Calculated properties

PBE0-D3(BJ)/SMD//B3LYP-D4 with no outer waters predicts that the reaction of [TeO(OH)2(H2O)] with C3H4O4 in water to give [Te(C3H3O4)(OH)3] and H2O (ligand, in any protonation state: malonate) (remark: not checked against measurements, and ωB97M-V/SMD's mean absolute error on binding constants is 9.3 log units) has a log10 equilibrium constant (25 °C) of 6.1.
ωB97M-V/SMD//B3LYP-D4 with no outer waters gives the reaction of [TaO(OH)3(H2O)2] with C5H9NO2 in water to give [Ta(C5H9NO2)(OH)5] and H2O (ligand, in any protonation state: L-prolinate) (remark: not checked against measurements, and ωB97M-V/SMD's mean absolute error on binding constants is 9.3 log units) a log10 equilibrium constant (25 °C) of 3.4 and a standard Gibbs free energy of reaction at 25 °C of -19.2 kJ mol⁻¹.
PBE0-D3(BJ)/SMD//B3LYP-D4 with no outer waters predicts that the reaction [Ge(OH)4] + C6H5NO2 ⇌ [Ge(C6H4NO2)(OH)3(H2O)] in aqueous solution (ligand, in any protonation state: picolinate) (remark: not checked against measurements, and ωB97M-V/SMD's mean absolute error on binding constants is 9.3 log units) has a log10 equilibrium constant (25 °C) of -2.7.
DLPNO-CCSD(T)/CBS//B3LYP-D4 plus ωB97M-V/SMD solvation with no outer waters gives the aqueous ligand-exchange step [TeO(OH)5]⁻ + C4H6O6 = [Te(C4H3O6)(OH)4]⁻ + 2 H2O (ligand, in any protonation state: L-tartrate) (remark: not checked against measurements, and ωB97M-V/SMD's mean absolute error on binding constants is 9.3 log units) a log10 equilibrium constant (25 °C) of 9.3.
PBE0-D3(BJ)/SMD//B3LYP-D4 with no outer waters gives the aqueous equilibrium [Ti(C2O4)(OH)2(H2O)2] + C2H2O4 ⇌ [Ti(C2O4)2(H2O)3] + H2O (ligand, in any protonation state: oxalate) (remark: not checked against measurements, and ωB97M-V/SMD's mean absolute error on binding constants is 9.3 log units) a log10 equilibrium constant (25 °C) of -1.7.
r2SCAN-D4/SMD//B3LYP-D4 with no outer waters gives the aqueous-phase conversion of [Ge(C6H4O2)(OH)4]²⁻ to [Ge(C6H4O2)2(OH)2]²⁻ with uptake of one C6H6O2 and release of 2 H2O (ligand, in any protonation state: catecholate) (remark: not checked against measurements, and ωB97M-V/SMD's mean absolute error on binding constants is 9.3 log units) a log10 equilibrium constant (25 °C) of 11.2.
ωB97M-V/SMD//B3LYP-D4 with no outer waters and a literature proton hydration energy predicts that [Pt(OH)4(H2O)2](aq) + HSO4⁻(aq) + H⁺(aq) ⇌ [Pt(SO4)(OH)2(H2O)3](aq) + H2O (ligand, in any protonation state: sulfate) (remark: not checked against measurements, and ωB97M-V/SMD's mean absolute error on binding constants is 9.3 log units) has a log10 equilibrium constant (25 °C) of 4.2 and a standard Gibbs free energy of reaction at 25 °C of -24.2 kJ mol⁻¹.
ωB97M-V/SMD//B3LYP-D4 with 12 explicit outer waters predicts that the ligand-exchange equilibrium [Zr(OH)2(H2O)6]²⁺ + C10H16N2O8 ⇌ [Zr(C10H14N2O8)(H2O)2]²⁺ + 6 H2O in water (ligand, in any protonation state: ethylenediaminetetraacetate) (remark: not checked against measurements, and ωB97M-V/SMD's mean absolute error on binding constants is 2.5 log units; a species often fell apart among outer waters) has a log10 equilibrium constant (25 °C) of 14.4 and a standard Gibbs free energy of reaction at 25 °C of -82.0 kJ mol⁻¹.
ωB97M-V/SMD//B3LYP-D4 with no outer waters predicts that the reaction [Mo(OH)4(H2O)2] + C2H2O4 ⇌ [Mo(C2O4)(OH)2(H2O)2] + 2 H2O in aqueous solution (ligand, in any protonation state: oxalate) (remark: not checked against measurements, and ωB97M-V/SMD's mean absolute error on binding constants is 9.3 log units) has a log10 equilibrium constant (25 °C) of 14.4 and a standard Gibbs free energy of reaction at 25 °C of -82.3 kJ mol⁻¹.
PBE0-D3(BJ)/SMD//B3LYP-D4 with 12 explicit outer waters predicts that the aqueous ligand-exchange step [TeO(C2H4NO2)(OH)4]⁻ + C2H5NO2 = [TeO2(C2H4NO2)2(OH)]⁻ + 2 H2O (ligand, in any protonation state: glycinate) (remark: not checked against measurements, and ωB97M-V/SMD's mean absolute error on binding constants is 2.5 log units) has a log10 equilibrium constant (25 °C) of -5.4.
ωB97M-V/SMD//B3LYP-D4 with 12 explicit outer waters plus a DLPNO-CCSD(T) correction found without them predicts that the reaction [Zr(OH)4(H2O)2] + C6H6O3 ⇌ [Zr(C6H5O3)(OH)3(H2O)] + 2 H2O in aqueous solution (ligand, in any protonation state: maltolate) (remark: not checked against measurements, and ωB97M-V/SMD's mean absolute error on binding constants is 2.5 log units) has a log10 equilibrium constant (25 °C) of 7.5.
LC-ωPBE-D3(BJ)/SMD//B3LYP-D4 with no outer waters predicts that the formation of [TiO(C4H6O5)(H2O)4]²⁺ from [TiO(H2O)5]²⁺ and C4H6O5 in aqueous solution with release of H2O (ligand, in any protonation state: L-malate) (remark: not checked against measurements, and ωB97M-V/SMD's mean absolute error on binding constants is 9.3 log units) has a log10 equilibrium constant (25 °C) of -1.9.
ωB97M-V/SMD//B3LYP-D4 with 12 explicit outer waters predicts that the reaction of [Hf(C6H4O2)(OH)2(H2O)2] with C6H6O2 in water to give [Hf(C6H4O2)2(H2O)3] and H2O (ligand, in any protonation state: catecholate) (remark: not checked against measurements, and ωB97M-V/SMD's mean absolute error on binding constants is 2.5 log units) has a log10 equilibrium constant (25 °C) of 6.9 and a standard Gibbs free energy of reaction at 25 °C of -39.5 kJ mol⁻¹.
ωB97M-V/SMD//B3LYP-D4 with no outer waters predicts that the aqueous equilibrium [TiO(H2O)5]²⁺ + C2H8O7P2 ⇌ [Ti(C2H8O7P2)(OH)2(H2O)2]²⁺ + 2 H2O (ligand, in any protonation state: 1-hydroxyethane-1,1-diphosphonate) (remark: not checked against measurements, and ωB97M-V/SMD's mean absolute error on binding constants is 9.3 log units) has a log10 equilibrium constant (25 °C) of 2.3 and a standard Gibbs free energy of reaction at 25 °C of -13.1 kJ mol⁻¹.
ωB97M-V/C-PCM//B3LYP-D4 with no outer waters gives the ligand-exchange equilibrium [Hf(OH)2(H2O)6]²⁺ + C6H5NO2 ⇌ [Hf(C6H4NO2)(OH)(H2O)5]²⁺ + 2 H2O in water (ligand, in any protonation state: picolinate) (remark: not checked against measurements, and ωB97M-V/SMD's mean absolute error on binding constants is 9.3 log units) a log10 equilibrium constant (25 °C) of 9.2.
ωB97M-V/SMD//B3LYP-D4 with no outer waters predicts that the aqueous equilibrium [SiO2(OH)2]²⁻ + C9H7NO ⇌ [SiO2(C9H6NO)(OH)]²⁻ + H2O (ligand, in any protonation state: 8-hydroxyquinolinate) (remark: not checked against measurements, and ωB97M-V/SMD's mean absolute error on binding constants is 9.3 log units) has a log10 equilibrium constant (25 °C) of -2.5 and a standard Gibbs free energy of reaction at 25 °C of 14.0 kJ mol⁻¹.